Calculated properties

| Crystal | Space group | Method | Band gap by QSGW with the vertex [eV] | Least direct gap by QSGW with the vertex [eV] | experiment |
|---|---|---|---|---|---|
| β-SiC | - | QSGW with the vertex | 2.78 | 6.12 | band gap 2.2 eV (3C, bulk), smallest direct gap 6.0 eV (cubic, 300 K) |
| InGeSe | P-3m1 | QSGW with the vertex | 1.27 | 1.27 | - |